DFT results

Formula, Case, Functional, Remark, "Direct multiphonon hole capture cross-section at room temperature, charge state 0 [cm²]"
monoclinic HfO2, "N dopant on an O site paired with a H interstitial, O site surrounded by 3 Hf atoms averaging 2.08 Å away, m_tot(q = +1) = 1 μB, m_tot(q = 0) = 0 μB", DD-r2SCAN + one-dimensional multiphonon theory with HSE06 coupling, "one charge is never the lowest (negative U); the host also self-traps holes; from an extrapolated curve; other routes probably dominate; such values missed their lab check badly, and real capture can be far faster", 1e-17